formula & symmetry & system & method & remark & result & measured \\
\hline
(010) TiIrSi$_{2}$ surface & P2$_{1}$/m, no. 11 & film thickness 6.0 Å & PBEsol & - & workfunction 4.7 eV & - \\
rutile TiO2 & P42/mnm & neutral Ti vacancy, 24-atom cell, O-rich & SevenNet-0 (machine-learned potential) & - & defect formation energy 4.8 eV & - \\
Ru2Co5Ge2Si2 & P3m1 & - & optB86b-vdW & - & near-Fermi-level density of states (DOS, window half-width ≈ 0.4 eV) 1.032 states/eV per atom; spin polarization near the Fermi level -18.09 %; largest local magnetic moment (spin contribution) 1.182 μB & - \\
In$_{2}$GaAlO$_{6}$ & P-6m2, no. 187 & - & PBE & - & calculated maximum bandgap in the neighbourhood of the Fermi energy 1.610 eV; calculated E$_{LUMO}$ − E$_{HOMO}$ 1.610 eV & - \\
HfZrSe4 & C2/m & sheet, 2 layers & rSCAN & - & IP 5.8 eV & - \\
WMoS$_{2}$Te$_{2}$ & - & 2D slab & HSE06@PBE & doubtful & electron affinity 4.3 eV & - \\
SiGe & Pmma, no. 51 & Ge-site Ga (next to 2 Ge and 2 Si), 1 in every 16 substituted & PBE & - & calculated maximum bandgap in the neighbourhood of the Fermi energy 0.287 eV; calculated E$_{LUMO}$ − E$_{HOMO}$ 0.000 eV & Si0.5Ge0.5 (alloy, amorphous): optical gap = 1.43 eV (film, hydrogenated a-Si,Ge:H, about 50 at.% Ge, magnetron sputtered, Tauc plot) \\
Li$_{4}$TiO$_{4}$ (lithium orthotitanate) & Cmcm, no. 63 & Ti-site Sc, 1 in every 4 substituted & AM05 & - & calculated maximum bandgap in the neighbourhood of the Fermi energy 4.390 eV; calculated E$_{LUMO}$ − E$_{HOMO}$ 0.000 eV & - \\
NaBiSe2 & Fd-3m & (001) surface, 9.1 Å film & PBE & - & calculated band gap E$_{g}$ 1.3 eV & - \\
Si2CGe & R3m & - & PBEsol & - & E$_{f}$ 0.3 eV/atom & - \\
Si$_{2}$GeO$_{6}$ & C2, no. 5 & - & mBJ & doubtful & hole effective mass (harmonic mean over directions) 4.149 m0 & - \\
(0001) α-gallia surface & R-3c, no. 167 & film thickness 11.2 Å & rev-vdW-DF2 & - & calculated band gap E$_{g}$ 2.8 eV & bulk Ga2O3 (α, corundum, R-3c): band gap = 5.1 eV \\